| crystal | space group | theory | remark | result |
|---|---|---|---|---|
| LuNi2Be3 | P6/mmm | r2SCAN | - | n(Lu 5d) per atom summed over filled states 2.2; mean energy of the filled lutetium 5d states measured from the Fermi level -2.70 eV; n(Lu 4f) per atom summed over filled states 14; mean energy of the filled lutetium 4f states measured from the Fermi level -4.26 eV; n(Ni 3d) per atom summed over filled states 8.8; mean energy of the filled nickel 3d states measured from the Fermi level -2.28 eV |
| PtS2 | R-3m | r2SCAN+rVV10 | - | shortest Pt–S bond length 2.39 Å |
| CsSr2PuCl8 | Pmmm | r2SCAN+rVV10 | - | abs(m_spin) on Pu (SOC) 4.61 Bohr magnetons; total spin magnetic moment with spin-orbit coupling 4.85 μB per formula unit |
| Rb4KHg3F12 | Im-3m | r2SCAN | - | principal component of the electric field gradient at the rubidium site 0.81 ×10²¹ V/m²; ηQ(Rb) 0.00; magnitude of the Rb quadrupole coupling constant 2.62 MHz; highest-frequency Rb NQR line 1.31 MHz; principal component of the electric field gradient at the potassium site 0.00 ×10²¹ V/m² |
| Tl2GaNp3O12 | P-1 | r2SCAN+U | - | n(Ga 4p) per atom summed over filled states 0.7; barycentre of the filled part of the Ga 4p band referenced to the valence band edge Ev -4.07 eV; n(Np 6d) per atom summed over filled states 1.7; barycentre of the filled part of the Np 6d band referenced to the valence band edge Ev -3.45 eV; n(Np 5f) per atom summed over filled states 3.5; barycentre of the filled part of the Np 5f band referenced to the valence band edge Ev -1.72 eV |
| Rb2AgPdF6 | Fm-3m | r2SCAN | - | saturation magnetisation μ_0M_s 0.071 T; spin polarization at the Fermi level 100 % |
| CrB-type SrGe | - | r2SCAN | - | enthalpy of formation -0.72 eV per atom |
| Al2(SO4)(OH)3Cl·6H2O | C2/c | r2SCAN+rVV10 shifted to the HSE06 gap | - | E_onset (direct absorption, α = 1/μm) 7.56 eV; calculated blueshift of the absorption onset from the bandgap 0.21 eV; E_onset (direct absorption, α = 10/μm) 9.00 eV; absorption coefficient at 589 nm from direct transitions 0.00 per μm; ideal solar conversion efficiency of a 0.5 micron thick PV cell without phonon-assisted absorption 0.0 % |
| YPSe3S | P-1 | r2SCAN+rVV10 | - | n(Y 4d) per atom summed over filled states 1.7; n(P 3p) per atom summed over filled states 2.9; n(Se 4p) per atom summed over filled states 4.4; barycentre of the filled part of the Se 4p band referenced to the valence band edge Ev -2.03 eV; n(S 3p) per atom summed over filled states 4.6; barycentre of the filled part of the S 3p band referenced to the valence band edge Ev -2.80 eV |
| MgAl4 | I4/m | r2SCAN | - | K0 77 GPa |
| Rb6GeBr8 | R-3 | r2SCAN+rVV10 | - | principal component of the electric field gradient at the rubidium site 1.66 ×10²¹ V/m²; ηQ(Rb) 0.81; magnitude of the Rb quadrupole coupling constant 5.36 MHz; highest-frequency Rb NQR line 2.96 MHz; principal component of the electric field gradient at the germanium site 0.28 ×10²¹ V/m²; ηQ(Ge) 0.00 |
| BaMgPdAl | R3m | r2SCAN | - | Ba 5d partial density of states at the Fermi level per eV per Ba atom 1.06; Pd 4d partial density of states at the Fermi level per eV per Pd atom 0.24; Al 3p partial density of states at the Fermi level per eV per Al atom 0.88 |
| Mg2PdAu4Zn | P4/mmm | r2SCAN | metallic, and in good metals electrons carry most of the heat | B/G 4.47; longitudinal wave velocity 3.53 km s⁻¹; shear wave velocity 1.46 km s⁻¹; average sound velocity 1.66 km s⁻¹; θ_Debye 194 K; κph,min 0.55 W m⁻¹ K⁻¹ |
| PrNHCl | P63mc | r2SCAN | - | average volume of praseodymium atoms by Bader partitioning 19.6 Å^3; average volume of nitrogen atoms by Bader partitioning 18.6 Å^3; average volume of hydrogen atoms by Bader partitioning 3.7 Å^3; average volume of chlorine atoms by Bader partitioning 30.4 Å^3 |
| LaRuGa3 | Pm-3m | r2SCAN | - | volume-specific absorption cross-section σ_abs/V of a small sphere in H₂O (400–700 nm) 14 μm²/μm³; volume-specific absorption cross-section σ_abs/V of a small sphere in H₂O (700–1350 nm) 4.9 μm²/μm³ |
| Li2MgHgF8 | Cmmm | r2SCAN | - | abs(m_spin) on Hg (SOC) 0.52 Bohr magnetons |
| CuMn5Br12 | C2/m | r2SCAN+U+rVV10 | - | mdh* 6.1 mₑ; effective valence band density of states (300 K) 3.8e+20 cm^-3; energy separation to the next valence band of the same spin 0.03 eV |
| V2Ni9Al | P4/mmm | r2SCAN | - | enthalpy of formation -0.28 eV per atom |
| Ni2AuIn | Fm-3m | r2SCAN | - | second-order elastic constant C11 162 GPa; second-order elastic constant C12 165 GPa; second-order elastic constant C44 90.9 GPa |
| CaYMgZn | F-43m | r2SCAN | - | volume-specific absorption cross-section σ_abs/V of a small sphere in H₂O (400–700 nm) 22 μm²/μm³; volume-specific absorption cross-section σ_abs/V of a small sphere in H₂O (700–1350 nm) 8.7 μm²/μm³ |
| Cs3CoBr5 | I4/mcm | r2SCAN+U+rVV10 | - | shortest Co–Br bond length 2.41 Å; shortest Cs–Br bond length 3.54 Å |
| CsK2TiF6 | P21/c | r2SCAN+U | - | total magnetic moment per atom 0.10 Bohr magnetons per atom |
| Rb3Tl3HgF8 | R-3m | r2SCAN | - | conduction-band effective mass parallel to the ab plane 0.94 mₑ; me* along c 0.62 mₑ |
| AuGe13Si17P | Pm | r2SCAN | - | electronic density of states at the Fermi level N(EF) 0.077 per eV per atom |
| CaNb2O6 | Pbcn | r2SCAN | - | second-order elastic constant C11 207 GPa; second-order elastic constant C12 64.7 GPa; second-order elastic constant C13 111 GPa; second-order elastic constant C22 119 GPa; second-order elastic constant C23 64.0 GPa; second-order elastic constant C33 235 GPa |
| kotoite-type Ni3(BO3)2 | - | r2SCAN+U | - | second-order elastic constant C11 337 GPa; second-order elastic constant C12 123 GPa; second-order elastic constant C13 109 GPa; second-order elastic constant C22 255 GPa; second-order elastic constant C23 83.3 GPa; second-order elastic constant C33 304 GPa |
| LaY3Al4O12 | R32 | r2SCAN | - | mass density 5.68 g cm⁻³ |
| HfNbGaC | P-3m1 | r2SCAN | - | mean Bader charge on hafnium atoms 1.64 e; mean Bader charge on niobium atoms 1.30 e; mean Bader charge on gallium atoms -0.87 e; mean Bader charge on carbon atoms -2.06 e |
| NbRhSb | F-43m | r2SCAN | - | Nb atomic magnetic moment μ(Nb) 0.69 Bohr magnetons; Rh atomic magnetic moment μ(Rh) 0.05 Bohr magnetons |
| Ag3(O2)F2 | C2/m | r2SCAN | - | cell volume per atom 13.6 Å³/atom |
| Sr3RhBi | C2/m | r2SCAN+rVV10 | - | total magnetic moment per atom 0.00 Bohr magnetons per atom |
| Cs3RbF4 | I4/mmm | r2SCAN + spin-orbit coupling | - | valence-band spin splitting Δv 0.00 meV; spin-splitting parameter α of the valence band 0.00 eV Å; spin-splitting energy ΔE (CB) 0.00 meV; spin-splitting coefficient α for conduction electrons 0.00 eV Å |